Simulation summary

According to hybrid DFT (HSE06), V$_4$WMo$_3$O$_{22}$ (space group P1, triclinic) has a calculated minimum vertical gap between the valence and conduction bands of 2.94 eV.
At the hybrid DFT (HSE06) level, CuCrO$_4$ (space group P2$_1$/c, monoclinic) shows a calculated minimum vertical gap between the valence and conduction bands of 3.06 eV.
According to hybrid DFT (HSE06), LiGaSi$_2$N$_4$ (space group I$\bar{4}$, tetragonal) has a formation enthalpy of -1.03 eV/atom.
At the DFT (r2SCAN) level, the (0 0 1) facet of MoO(PO$_4$) (space group P4/n, tetragonal) shows a surface formation energy of 0.17 J/m^2.
At the r2SCAN+D4 level, BiICl$_4$ (1 1 0) (space group C2/c, monoclinic) shows a surface formation energy of 0.10 J/m^2.
According to hybrid DFT (HSE06), Ag$_2$Ga$_2$Te$_3$Se (space group C2, monoclinic) has a calculated minimum vertical gap between the valence and conduction bands of 1.26 eV.
According to DFT (r2SCAN), TaNi$_2$Pd (space group P4mm, tetragonal) has a net magnetic moment μ of 0.00 μB per atom.
According to DFT (r2SCAN), CaCuSF (space group P4/nmm, tetragonal) has a G-modulus of 41 GPa and a Young's modulus E of 105 GPa.